r2SCAN gives the (110) surface of Th3Ni3Sb4 [I-43d] (remark: on (110), next to Ni and Th) a r2SCAN final-state (FS) energy of CH₄ split into neighbouring adsorbates of 0.19 eV.